MACE-MPA-0 (machine-learned potential) predicts that Li$_2$BaO$_2$ [P-3m1, trigonal] (remark: without LO-TO splitting) has a highest phonon wavenumber at q = 0 (without LO–TO splitting) of 507 cm⁻¹.